{"compound": "Ga₂InTe₂Se", "space_group": "No. 8", "system": "-1.5% (001) biaxial strain", "method": "r2SCAN+D3(BJ)", "softest optical mode frequency at q = 0 (negative if unstable) [cm-1]": 36.43}